Q: What does SevenNet-l3i5 (machine-learned potential) give for YZn2Ga2 [I4/mmm, #139] (at 1.5 GPa)?
A: The lowest zone-center optical phonon frequency (negative if imaginary) is 48.55 cm^-1.